compound & space group & case & functional & electronic density of states near the Fermi level (within about 0.4 eV) [states/eV per atom] \\
\hline
NbW2C3 & P-6m2, No. 187 & substitutional B on the C site (B_C) (next to 6 W), 1 in 12 & DFT-PBEsol & 0.451 \\
HfNb2P & Cmcm & Zr substituting for Hf, 1 in 6 & DFT-r2SCAN & 0.459 \\
Au2AgTe4 & C2/c & neutral N interstitial, 28-atom cell & r2SCAN+D4 & 0.367 \\
Tl2Fe3S4 & C2/m, No. 12 & - & DFT-PBEsol & 0.712 \\
Mg3La2Zn3 & R3m & neutral La-on-Mg antisite (next to 4 La, 4 Mg and 6 Zn), 32-atom cell & HSEsol & 0.402 \\
WC-type tantalum nitride & - & - & TM & 0.047 \\
PdAsS & P213, No. 198 & - & DFT-PBEsol & 0.444 \\
Ta2Mo4RuIr & Pmmm & - & vdW-DF3-opt1 & 1.021 \\
Zr3Ru4Ga & R-3m, No. 166 & substitutional Sn on the Ga site (Sn_Ga), 1 in 4 & DFT-HSE06 & 0.290 \\
Co3Ga4 & R-3m, No. 166 & substitutional Ru on the Co site (Ru_Co) (11-fold site), 1 in 12 & DFT-PBEsol & 0.710 \\
BaMgAgGe2 & I-4m2 & In substituting for Ge, 1 in 18 & DFT-HSE06 & 0.234 \\
CaCuSb & P63/mmc & neutral Cu vacancy, 24-atom cell & DFT-HSE06 & 0.133 \\
B2 cobalt aluminide & - & substitutional Hf on the Al site (Hf_Al), 6.25% Hf & DFT-PBEsol & 0.548 \\
D019 Ti3In & - & substitutional Sn on the Ti site (Sn_Ti), 1 in 18 & DFT-r2SCAN & 1.098 \\
211 MAX phase Ti2AlC & - & substitutional Ir on the Al site (Ir_Al), 25% Ir & DFT (LDA) & 0.491 \\
PdAu & C2/m, No. 12 & substitutional Cu on the Au site (Cu_Au), 1 in 18 & DFT-HSE06 & 0.455 \\